First-principles data

formula & space group & case & theory & remark & result \\
\hline
CaNi4PbSi2 & P-6m2 & neutral Pb vacancy, 32-atom cell & r2SCAN & - & density of states within about 0.4 eV of the Fermi level 0.571 states/eV per atom \\
Cu$_3$InO$_2$ & R-3m, rhombohedral & Zn at the Cu position (ZnCu), on 1 of 12 sublattice sites & PBEsol & - & density of states within about 0.4 eV of the Fermi level 0.179 states/eV per atom \\
AlC$_2$W$_3$ & P6$_3$/mmc, hexagonal & - & PBE & - & density of states within about 0.4 eV of the Fermi level 0.626 states/eV per atom \\
hexagonal CuS & - & P at the S position (PS) (5-fold site), on 1 of 18 sublattice sites & vdW-DF2 & - & density of states within about 0.4 eV of the Fermi level 0.337 states/eV per atom \\
GePt$_2$ & P31m, trigonal & Ga at the Ge position (GaGe) (site 2 of 2), on 1 of 9 sublattice sites & PBE & - & density of states within about 0.4 eV of the Fermi level 0.277 states/eV per atom \\
Fe$_5$Mn & P-3m1, trigonal & Cr at the Fe position (CrFe) (next to 6 Fe and 2 Mn), 3.33% Cr doping & PBEsol & doubtful & density of states within about 0.4 eV of the Fermi level 1.083 states/eV per atom; spin polarisation near the Fermi level 41.14 %; net spin moment of the cell 66.08 μB; largest spin moment on one atom 2.146 μB \\
HfN$_3$Zr$_2$ & I4/mmm, tetragonal & - & r2SCAN & - & density of states within about 0.4 eV of the Fermi level 0.294 states/eV per atom \\
Mo3ReS7Te & P3m1 & neutral S vacancy (site 6 of 7), 36-atom cell & r²SCAN+D3(BJ) & - & density of states within about 0.4 eV of the Fermi level 0.243 states/eV per atom \\
Sc4Ir7Si6 & Im-3m & neutral Ir vacancy (6-fold site), 34-atom cell & PBEsol & - & density of states within about 0.4 eV of the Fermi level 0.477 states/eV per atom \\
InLiO & P4/mmm, tetragonal & Mg at the Li position (MgLi), -1.5% biaxial strain in the (001) plane (indexed on the ordered cell), 25% Mg doping & PBEsol & - & density of states within about 0.4 eV of the Fermi level 0.146 states/eV per atom \\
Li$_5$Sn$_2$ & R-3m, rhombohedral & - & PBE & - & density of states within about 0.4 eV of the Fermi level 0.180 states/eV per atom \\
AgMg$_2$Pd & P4/mmm, tetragonal & - & PBEsol & - & density of states within about 0.4 eV of the Fermi level 0.350 states/eV per atom \\